First-principles data

| formula | symmetry | system | functional | DOS within ~0.2 eV of E_F [states/eV per atom] | average Fermi velocity [10⁵ m/s] |
|---|---|---|---|---|---|
| γ-molybdenum monocarbide | No. 187 | (10-10) in-plane biaxial strain of +2% | AM05 | 0.225 | 5.281 |